Compound	Symmetry	System	Method	Remark	Result
gas-phase dissociation SiI(OMe) → SiI + OCH3	-	-	B2GP-PLYP-D3(BJ)//ωB97X-D3(BJ)	not checked against measurements	bond dissociation energy at 0 K 4.66 eV
monoclinic InGaZnO<sub>4</sub>	P2/m, No. 10	oxygen self-interstitial adjacent to indium-site hafnium (O<sub>i</sub>–Hf<sub>In</sub>), Ga and Zn ordered in rows, charge +2, spin 1/2, on the In site with 6 O at a mean 2.19 Å, about Cs symmetry, nucleus: O with 1 O at 1.32 Å and 2 In at 2.26 to 2.27 Å, part of the defect, 1.32 Å from the atom with the most spin	r2SCAN on HSE06 geometries	-	quadrupole coupling eQVzz/h of ¹⁷O 15.0 MHz; net spin on the atom (in its Voronoi cell) 0.366 electrons
amorphous 4:1:1 indium-gallium-zinc oxide	-	In atom (bonded to 5 O; to 6 O without the defect; 2.54 Å from the defect) at an O vacancy (charge +2; the missing O was bonded to 4 In; nearest metals In at 2.3 Å, In at 2.3 Å, In at 2.5 Å, In at 2.6 Å and Ga at 3.7 Å)	HSE06 on r2SCAN geometries	such values missed their lab check, which had only other elements; a learned potential made the glass	quadrupole coupling C_Q of ¹¹⁵In 113 MHz
Ni	Fm-3m	Be on Ni's site	PBEsol	-	local moment on the solute 0.0 μB; change in the total moment from the defect -1.8 μB